First-principles data

According to time-dependent LDA, orthorhombic MgMnB4 (Cmmm, orthorhombic) has a main peak of electron energy loss by TDDFT of 22.1 eV.

According to time-dependent r²SCAN, chalcopyrite BeCN2 has a main peak of electron energy loss by TDDFT of 31.1 eV.

At the time-dependent LDA level, Cs2CrF6 (I4/mmm) shows a main peak of electron energy loss by TDDFT of 24.9 eV.

According to time-dependent LDA, monoclinic Os2AlSi (P21, monoclinic) has a main peak of electron energy loss by TDDFT of 23.9 eV.

According to time-dependent LDA, tetragonal ordered W0.5Mo0.5B (I41md, tetragonal) has a main peak of electron energy loss by TDDFT of 26.8 eV.

According to time-dependent LDA, Tc3B4C (P63/mmc) has a main peak of electron energy loss by TDDFT of 27.9 eV.

At the time-dependent LDA level, double perovskite Cs2NaYI6 (Fm-3m) shows a main peak of electron energy loss by TDDFT of 17.4 eV.

At the time-dependent LDA level, orthorhombic SrCaSn (Pnma, orthorhombic) shows a main peak of electron energy loss by TDDFT of 11.2 eV.